Calculated properties

compound	symmetry	case	measured	method	remark	result
BaSn2	P6/mmm	-	-	r²SCAN	doubtful	⟨vF⟩ 5.997 10⁵ m/s
Ti3Sn	Pm-3m	-	-	MS-B86bl	doubtful	⟨vF⟩ 1.859 10⁵ m/s
TiPdHg2	P4/mmm	-	-	MS-PBEl	not the ground state; doubtful	⟨vF⟩ 4.007 10⁵ m/s
L12 PtCu3	-	+1% biaxial strain in the (110) plane	-	r²SCAN	doubtful	⟨vF⟩ 5.614 10⁵ m/s
MgSc2Fe	P4/mmm	+2% biaxial strain in the (001) plane	-	r²SCAN	doubtful	⟨vF⟩ 3.239 10⁵ m/s; ΔE vs. the undeformed cell 7.094 meV/atom
CaGa2Sb	P4/mmm	-	-	GGA-PBEsol	doubtful	⟨vF⟩ 6.899 10⁵ m/s
beta-CoAl	-	-	-	rSCAN	-	⟨vF⟩ 3.134 10⁵ m/s
CoNi3	P-6m2	+1% biaxial strain in the (0001) plane	unstrained CoNi3 (Fm-3m): ordered moment 1.9 μB (for Co, neutron diffraction)	N12	-	⟨vF⟩ 2.218 10⁵ m/s; degree of spin polarisation around EF -79.45 %; maximum local spin moment 1.631 μB; ΔE vs. the undeformed cell 2.262 meV/atom; average in-plane normal stress (+ tensile, − compressive) 3.881 GPa